Simulation summary

| Compound | Space group | Case | Method | Remark | Result |
|---|---|---|---|---|---|
| HfTiN2S | I4mm | +1% biaxial strain in the (001) plane | DFT (LDA) | without LO-TO splitting | highest optical phonon frequency at Γ 671 cm⁻¹ |
| MgSm2Y | P4mm | - | SevenNet-l3i5 (machine-learned potential) | - | elastic constant C44 20.79 GPa; ν (Hill average) 0.355; v_L (polycrystal) 3.320 km s⁻¹; v_t (polycrystal) 1.576 km s⁻¹; Debye temperature derived from elastic moduli 168.3 K |
| La2PtAuZn4 | Amm2 | - | SevenNet-l3i5 (machine-learned potential) | - | compression modulus 76 GPa |
| Ti2InN | R-3m | - | DFT-r2SCAN | - | V/N 14.3 Å^3/atom |